First-principles data

Compound & System & Functional & Remark & Fermi level above the 4H-SiC VBM at which charge states 0 and -1 have equal formation energy [eV] \\
\hline
Si vacancy with 2 N in place of 2 C beside it near the interface of SiO2 on the polar faces of 4H-SiC & 3.2 Å deep in 4H-SiC, interface 1, Si-face (0001) 4H-SiC/SiO$_{2}$ & HISS & one site in one model; a broken-symmetry spin state; the same calculation in HSE06 missed its lab check & 1.87 \\